DFT results

According to B3LYP-D4/C-PCM, the intermediate in the aqueous cleavage of the Zn-O bond of Zn(OH)(H2O)2-OZn(OH)(H2O)2 (a cluster model of an oxide of In, Ga, Zn or Sn, such as IGZO or ITO) by Cl⁻ (3 further explicit waters, etchant at 1 mol/L, a path on which the metal first binds the new group; at this point: with the bond whole and a new group other than water on the metal) has a Zn-O bond distance (bond to the leaving group) of 2.029 Å, a length of the new Zn-Cl bond of 2.317 Å and a bond angle between the newly attached and departing groups of 109 °.
At the r2SCAN with spin–orbit coupling level, Re4YSi2 (space group P42/mnm, no. 136) (relaxed using the r2SCAN functional) shows a mean Fermi velocity vF of 4.15 ×10⁵ m/s.
According to ωB97M-V//ωB97X-D3(BJ), the gas-phase dissociation GaCl2(OSiH3)⁺ → GaCl2⁺ + SiH3O (remark: not checked against measurements) has a dissociation energy D_0 of 2.13 eV.
According to HSE06 on r2SCAN geometries, a Zn atom (bonded to 4 O; to 5 O without the defect; 2.44 Å from the defect) at an O vacancy holding one H (charge +1; as H on metal; the missing O was bonded to 2 Ga and 1 Zn; nearest metals Ga at 1.9 Å, Zn at 2.4 Å, Ga at 2.9 Å, Ga at 3.0 Å and In at 3.5 Å) in amorphous form of InGaZnO4 (remark: such values missed their lab check; a learned potential made the glass) has a ⁶⁷Zn quadrupolar coupling constant C_Q of 27.1 MHz.
At the DFT (LDA) level, the noncentrosymmetric orthorhombic Pca2₁ polymorph of ZrO2 ((001) film, ε_biax = -1%, homogeneous ferroelectric switching, oxygen-crossing path, Pbcm intermediate structure) (remark: the same calculation in r2SCAN+rVV10 missed its lab check; real films switch at far lower fields) shows an intrinsic coercive field for forward switching, from the steepest slope of the energy path of 15.0 MV/cm and an intrinsic coercive field from max. dE/dP along the path, backward switching of 15.0 MV/cm.
According to r2SCAN+rVV10, N(O) substitutional point defect at the 180° domain wall with (010) wall plane in FE orthorhombic Pca2_1 HfO2 (with the tetragonal pattern reversed and the polar layers in register, which is locally Pbca, charge -1, defect at (0.25, 0.75, 0.25) of the non-polar parent's cell, 3-fold O site, one defect per 53 Å² of wall, wall moving with oxygen staying in its cation tetrahedron) (remark: not checked against measurements) has a domain-wall propagation barrier in the absence of the defect, at equal wall area of 2.124 eV.
At the a mean-field microkinetic model on rev-vdW-DF2 (worse than guessing on published processes) level, the EBCHDRu/HCOOH thermal ALD process for Ru on Ru(0001) (doses: 10 Pa for 2 s then 100 Pa for 10 s, with 5 s purges, PhEt: ethylbenzene, chd: 1,3-cyclohexadiene) (remark: this model missed its lab check; the model has no sink for the precursor's carbon, so any that stays limits growth; no sign that the precursor is stable; rests on which adsorbates are assumed to crowd each other; the precursor may go on decomposing, so the real window may end far lower; the film may be impure) shows an upper temperature limit of the ALD window (scanned from 50 to 400 °C) of 400 °C.
According to r2SCAN-D4//ωB97X-D3(BJ), the gas-phase dissociative electron attachment e⁻ + Si(SiMe3)Cl2 → Si(SiMe3)Cl + Cl⁻ (remark: not checked against measurements) has a thermochemical threshold Eth(0 K) of 0.49 eV.
At the DFT (r2SCAN) level, an O atom (bonded to 3 In; 3.85 Å from the defect) at an O vacancy (charge 0; the missing O was bonded to 4 In; nearest metals In at 1.8 Å, In at 2.0 Å, In at 2.6 Å, In at 3.0 Å and In at 3.7 Å) in amorphous In2O3 (remark: such values missed their lab check; a learned potential made the glass; it may ionize in a larger cell) shows a ¹⁷O NMR quadrupolar coupling parameter C_Q of 4.98 MHz and a quadrupole asymmetry parameter η of 0.66.
At the RPBE//rev-vdW-DF2 level, the surface reaction NiO(Me-amd)(ads) → NiO(ads) + Me-amd(ads) on Ni(111) (Me-amd: N,N'-dimethylacetamidinate) shows an activation energy (Ea) relative to the adsorbed reactant state of 0.61 eV.
According to r2SCAN+rVV10, clean In0.5Ga0.5As(110) with adsorbed AlCl3 (molecular adsorbate, areal density 0.69 nm⁻²) (remark: the alloy is an ordered stand-in) has a shortest bond from adsorbate Cl to surface In of 2.74 Å, a shortest bond from adsorbate Cl to surface Ga of 2.59 Å, a shortest bond from adsorbate Al to surface As of 2.45 Å and a largest change in d(Al–Cl) from the free to the adsorbed molecule of 0.133 Å.
At the ωB97M-V//ωB97X-D3(BJ) level, the gas-phase dissociative ionization e⁻ + CH2FCHF → C2H3F⁺ + F + 2 e⁻ (parent molecule: 1,2-difluoroethyl radical) (remark: not checked against measurements) shows a thermochemical threshold Eth(0 K) of 12.06 eV.
At the DFT (r2SCAN) level, H GB diffusion in fcc Rh (along the Σ3(111)[1-10] STGB) (remark: this method missed its lab check) shows a ΔE_sub of H relative to the most stable H state there of 1.21 eV and an interstitial H energy relative to the most stable H site there of 0.00 eV.
According to transition-state theory on RPBE with r2SCAN+rVV10's prefactor, a single Ag adatom at a close-packed step of W(110) (remark: the same calculation in r2SCAN+rVV10 missed its lab check on barriers; only a scale, as the barrier is under 3 kT) has a k_terrace per path for hopping (T = 400 °C) of 7.2e+10 s⁻¹.
According to PBE0-D4//rev-vdW-DF2, solid W(C9H14Si)(CO)3 (C9H14Si has SMILES C[Si](C)(C)c1ccccc1) (molecular solid in P-1, primitive cell of 2 formula units, assumed to pack like the corresponding molybdenum compound) (remark: the same calculation in rev-vdW-DF2 missed its lab check on differences between like compounds) has a ΔE_sub (static, no vibrations) of 115.2 kJ mol⁻¹, a ΔH_sub(298 K) estimated as ΔE_static − 2RT of 110.2 kJ mol⁻¹ and a van der Waals (D4) contribution to the static-lattice sublimation energy of 106.0 kJ mol⁻¹.
According to PBEsol on rescaled r2SCAN geometries, a free-standing wire, 0.49 nm across and running along [110], of TiN (space group Fm-3m, no. 225) (6 atoms per unit cell, composition Ti3N3) has a max. site magnetic moment of 0.48 μ_B, a lowest signed atom-resolved magnetic moment (positive along the largest moment) of -0.03 μ_B and a signed sum of atomic magnetic moments in the 6-atom cell of 0.91 μ_B.
According to r2SCAN+rVV10, the V(001)/P4mm-PbTiO3(001)/V(001) junction in short circuit (ferroelectric thickness 17 cation layers, TiO2 terminal planes, bcc vanadium contacts strained to match the film, ideally abrupt interfaces, one domain) (remark: not checked against measurements; the electrode is strained by up to 7.9%) has a mid-film ε⊥ (vs. bulk clamped to the film's in-plane lattice) of -0.2 %.
At the B3LYP-D4/C-PCM level, the sixth intermediate in the aqueous cleavage of the Si-N bond of Si(NH2)2F-NHSiH3 (a cluster model of silicon nitride) by acetic acid (3 further explicit waters, etchant at 1 mol/L, associative path; at this point: adduct) shows a Si-N bond distance (bond to the leaving group) of 1.987 Å.
At the r2SCAN+rVV10 level, a free-standing (101) film of 8 cation layers cut from polar orthorhombic (Pca21) HfO2 (polar axis c, with 3 × (O replaced by 2 F) on each face per 36 Å² cell) (remark: not checked against measurements; it may have no barrier to the lower form; only metastable) shows a mean bond length of F bound to 3 cations (inside the film) of 2.25 Å, a mean Bader charge of F bound to 3 cations (inside the film) of -0.79 e, a mean bond length of F bound to 4 cations (inside the film) of 2.38 Å and a mean Bader charge of F bound to 4 cations (inside the film) of -0.80 e.
According to transition-state theory on CCSD(T)//PBE0-D3(BJ), the gas-phase reaction SiH3Cl + HF → SiH2FCl + H2 (remark: not checked against measurements; the barrier from the reactants' complex may be much higher) has a log10 of the rate per molecule in s⁻¹ at a co-reactant partial pressure of 100 Pa and 200 °C of -10.7, a log10 of the rate per molecule in s⁻¹ at a co-reactant partial pressure of 100 Pa and 300 °C of -8.3 and a log10 of the rate per molecule in s⁻¹ at a co-reactant partial pressure of 100 Pa and 400 °C of -6.5.
According to RPBE, N at the [1-10]-tilt Σ3 (111) symmetric grain boundary in bcc Mo (areal solute density 1.45 atoms/nm²) (remark: the same calculation in r2SCAN missed its lab check) has a solute segregation energy from its most stable site in bulk Mo to the most favourable segregation site (negative for exothermic segregation) of -2.25 eV.
At the r2SCAN+rVV10 level, the Ru/o-Hf0.5Zr0.5O2/Ru stack in short circuit ((111)-oriented Pca2_1 film, (0001)-oriented metal) (6 cation planes thick, ordered alloy, at -1% biaxial strain, hcp Ru strained to fit the film, abrupt single-domain model, polarization counted from cubic fluorite) (remark: not checked against measurements) shows an out-of-plane polarization ratio P_mid-film/P_bulk of 108 %.
According to RPBE//PBE0-D3(BJ), the gas-phase reaction SiH3OC(CF3)(CHC(CF3)(O)) → SiH2OC(CF3)(CHC(CF3)(O)) + H has a ΔHr(T = 298 K) of 167.1 kJ mol⁻¹.
According to LC-ωPBE-D3(BJ)/SMD//B3LYP-D4, the wet-etch step in which aqueous F⁻ breaks the SiF2-Si bond on a Si(100)-like edge of the H-capped Si10 cage (microsolvated by 3 extra waters, 1 mol/L etchant, associative route) (remark: this method missed its lab check) has an activation free energy at 25 °C (largest rise from the reactants or any earlier minimum) of 67.2 kJ mol⁻¹ and a log10 of the per-bond transition state theory rate in s⁻¹ at 25 °C in 1 M etchant of 1.0.
According to ωB97M-V/SMD//B3LYP-D4 with no outer waters, C2H3N3 binding to [Ru(H2O)6]³⁺ in water (giving [Ru(C2H3N3)(H2O)5]³⁺ + H2O) (ligand, in any protonation state: 1,2,3-triazole) (remark: this method missed its lab check; the method's mean absolute error on like measurements is 8.1 log units) has a log₁₀ K_bind (25 °C) of 8.7 and a standard Gibbs free energy of reaction at 25 °C of -49.8 kJ mol⁻¹.
According to ωB97X-D3(BJ), gaseous CoCp(CO)(PH3)⁺ (doublet, cation of: carbonyl(cyclopentadienyl)(phosphine)cobalt) has a zero-point energy of 3.339 eV.
At the r2SCAN+rVV10 level, Pca2₁ HfO2 with 6.25% Er on cation sites, compensated by vacancies on 1.56% of O sites (zero external stress, one Hf30Er2O63 SQS supercell, one domain, index 1 for the long axis and 3 for the polar axis, pointing along P relative to fluorite) shows a clamped-ion contribution to the piezoelectric constant e33 of 0.58 C/m², an e33, ionic part of -1.91 C/m² and a C33 at fixed internal atomic coordinates of 444 GPa.
At the DFT (r2SCAN) level, an interstitial Cl atom in diamond cubic Si (net charge +1 e) (remark: such values missed their lab check; one k-point can split like atoms by about 0.3 eV; the frozen core may make Si's shifts 10 to 20% too large) shows an initial-state ΔBE(Si 2p) vs. defect-free crystal (single atom at r = 3.6 Å from defect center) of 0.39 eV, an initial-state EB(defective) − EB(pristine) for Si 2p, averaged over 5 atoms 3.7 Å from the defect center of 0.37 eV and an initial-state ΔBE(Si 2p) vs. defect-free crystal (single atom at r = 4.2 Å from defect center) of 0.24 eV.
According to DFT (r2SCAN), a Si dangling bond (backed by three Si) near the interface of HfO2/SiO2 on Si(001) (0.6 Å into the Si from interface 1, the upper (001) face of Si against SiO2) (remark: one site in one model; the same calculation in HSE06 failed its lab check) has a thermodynamic transition level ε(0/-1) relative to the Si valence band maximum of 0.57 eV.
According to PBE0-D3(BJ)//ωB97X-D3(BJ), gaseous PdCl2 (name: palladium dichloride) (remark: not checked against measurements) has a vertical ionization potential of 10.38 eV, an AIE of 10.34 eV, a vertical EA of 3.78 eV, an adiabatic electron affinity of 3.91 eV and a first VDE of the corresponding monoanion of 4.16 eV.
At the HSE06-D3(BJ)//r2SCAN+rVV10 level, the etch step (*Ge)(*GeH)2GeH + H2(g) → (*Ge)(*GeH)GeH2 + *GeH2 (H2 breaking the Ge-Ge chain bond) on Ge(110) surface with each topmost Ge atom bonded to one H atom (1.36 nm² surface cell) (remark: its k-points omit Γ, so the gap may be too wide) shows a calculated gap between the highest occupied and lowest unoccupied levels of the thin slab before reaction, including surface states of 2.47 eV, a slab HOMO energy vs. vacuum before the reaction step of -5.13 eV, an energy of the lowest unoccupied state of the initial slab, referenced to vacuum of -2.66 eV, a calculated band gap of the thin slab at the transition state, including surface states of 1.80 eV and a calculated thin-slab band gap including surface states with the products adsorbed of 2.44 eV.
At the DFT (r2SCAN) level, Hf0.5Zr0.5O2 in the antipolar Pbca structure with a cation-site Ti doping level of 6.25% (in-plane lattice fixed to the polar phase's (111) plane at -2% biaxial strain, most stable orientation of this phase, one Hf15Zr15Ti2O64 special quasirandom structure) (remark: not checked against measurements) shows a shortest axis of the pseudocubic unit cell of 4.975 Å, an intermediate axis length of the pseudocubic unit cell of 5.034 Å and a max(apc, bpc, cpc) of 5.204 Å.